{"compound": "monoclinic HfO2", "system": "substitutional Pd impurity at the Hf site, net spin moment: 1 μB for charge -1, 0 μB for charge -2, metastable defect configuration for charge -1", "method": "DD-r²SCAN", "remark": "a lower electronic state was found; such values missed their lab check", "emission width at 0 K (electron capture at charge -1) [eV]": 0.54}